Calculated properties

At the r2SCAN meta-GGA level, the (310) surface plane of Co4Rh (I4/m) shows a work function of 4.90 eV.
At the r2SCAN meta-GGA level, the (132) surface plane of BaLaCuS3 (Cmcm) shows a γ_surf of 0.62 J/m2.
At the r²SCANh level, Li8CrO6 (P6_3cm) shows a calculated band gap Eg of 3.50 eV.
According to r²SCAN+rVV10, K2TiS3 (C2/c) has a calculated smallest direct band-gap energy Eg,dir of 1.43 eV.
At the r²SCAN+rVV10 level, the (10-12) surface of SrGaGe2 (P-3m1) shows a γ_surf of 0.64 J/m2.
According to r2SCAN meta-GGA, a neutral Zn vacancy in spinel ZnGa2O4 (Fd-3m) (Zn-rich) has a formation energy E_f of 7.44 eV.
According to r2SCAN meta-GGA, the (311) surface plane of Pd3S4 (Fd-3m) has a work function of 5.69 eV.
According to HSE06 hybrid DFT, BiScTe3 (R3m) has a calculated band gap Eg of 1.54 eV.
According to r2SCAN meta-GGA, τ-MnAl has a square root of the Fermi-surface average of v_F² of 5.04 10⁵ m/s, an unscreened plasma frequency along a of 3.32 eV, a plasma frequency ωp along b of 3.32 eV and a plasma frequency along the c axis of 5.44 eV.
At the r2SCAN meta-GGA level, the (111) surface of La4Sb3S (P2/c) shows a γ_surf of 0.74 J/m2.
According to r²SCAN+rVV10, the (001) surface plane of Na2PdF5 (P2_1/c) (remark: about 1.2 eV more on a face of like energy) has an ionisation energy I at the semilocal level of 5.64 eV and an electron affinity χ from a semilocal functional of 4.35 eV.
According to r2SCAN meta-GGA, the (103) surface of Sr3Mg2O5 (Immm) (remark: perhaps lowered by a distortion) has a γ_surf of 0.72 J/m2.
At the r2SCAN meta-GGA level, the (100) surface plane of SnNb2O6 (C2/c) shows an E_ads(H2O) on a metal or metalloid ion of -0.61 eV, an E_ads(NH3) on a metal or metalloid ion of -0.53 eV and an adsorption energy difference (H2O minus NH3) at a metal or metalloid cation site of -0.08 eV.
According to r²SCAN+rVV10, stannite-type Cu2CdSiTe4 (temperature: 300) has a c-axis phonon thermal conductivity κph at T = 300 K (Boltzmann transport equation, r²SCAN meta-GGA) of 4.25 W/m-K.
According to r²SCAN+U, O3-type KCrO2 has a calculated smallest direct band-gap energy Eg,dir of 3.24 eV.
At the r2SCAN meta-GGA level, UTaO5 (P222_1) shows a formation enthalpy of -3.31 eV per atom.
According to r2SCAN meta-GGA, AgBi3Ta12O36 (P1) has a calculated density of 8.58 g/cc and a cohesive energy of the solid of 6.68 eV per atom.
According to r2SCAN meta-GGA, UNi4In (F-43m) has a formation enthalpy of -0.24 eV per atom.
At the the RPA on parting layers (on PBEsol's orbitals, with optB86b-vdW's spacing and relaxation) level, BiSbTe2S (R3m) shows an E_exf (RPA) of 18.9 meV/Å^2.
At the r2SCAN meta-GGA level, Tl4P2O7 (P-3m1) shows a bulk elastic modulus of 42 GPa.
At the HSE06 hybrid DFT level, chalcopyrite CuBSe2 shows a calculated smallest direct band-gap energy Eg,dir of 2.36 eV.
According to r²SCAN+rVV10, Sc2(SeO3)3 (P6_3/m) has a shear modulus μ of 15 GPa and an E of 38 GPa.
At the r²SCAN+rVV10 level, the (20-3) surface plane of SiBr2Cl2 (C2/c) shows a γ_surf of 0.10 J/m2.
At the r2SCAN meta-GGA level, the (210) surface of TiPdGe (Pnma) shows a work function of 4.56 eV.